MACE-MPA-0 (machine-learned potential) run on HfTa₄C₄P [I4/mmm] finished: bulk elastic modulus = 301 GPa